First-principles data

r2SCAN predicts that Sr3MgSi2O8 [P-3m1] has a distance to the next valence band of 0.00 eV.